Simulation summary

| Formula | Symmetry | System | Theory | Theoretical lowest direct band-gap energy E_dir [eV] | Harmonic mean of the directional hole effective masses [m₀] | Energy relative to the unstrained structure [meV/atom] | Uniaxial stress σ (positive in tension) [GPa] |
|---|---|---|---|---|---|---|---|
| CsZnP | P-6m2, No. 187 | uniaxially strained by -2.4% along [1-100], zero transverse strain | DFT-HSE06 | 1.419 | 0.283 | 5.142 | -2.447 |